With PET-OMat-S (machine-learned potential), we obtain for AlN4Ti4 in I4/m, no. 87 (remark: without LO-TO splitting) a highest Γ-point phonon frequency of 617 cm⁻¹.